DFT results

orthorhombic CdHgH$_3$F (Amm2) was studied in HSE06, where its calculated energy gap equals 2.16 eV. cubic LaPtSb (F$\bar{4}$3m) was studied in PET-OMat-S (machine-learned potential), where its bulk modulus B$_0$ equals 86 GPa. B2 nickel monoaluminide was studied in r2SCAN, where its density of states within about 0.2 eV of the Fermi energy equals 0.401 states/eV per atom and its average Fermi velocity equals 7.313 10⁵ m/s. cubic AgRhPtBi (F$\bar{4}$3m) was studied in MACE-MPA-0 (machine-learned potential) (remark: without LO-TO splitting), where its maximum zone-center phonon frequency (no LO-TO splitting) equals 131 cm⁻¹. Within PET-OMAD-S (machine-learned potential), trigonal ScBAlN$_3$ (P3m1) is found to have a min. optical phonon freq. at Γ (imag. as negative) of 40.64 cm⁻¹. Within r2SCAN, anatase TiO2 (I41/amd) is found to have an electron band mass of 0.63 m_0. In experiments on it, the electron mass is 1 m_e (anatase, approximate). Within PBE, BaAl2ZrO6 (R32) (at 2 GPa) is found to have a volume per atom of 11.1 Å^3/atom. orthorhombic TiIr$_3$O$_8$ (Cmmm) was studied in SCAN, where its calculated energy gap equals 0.00 eV.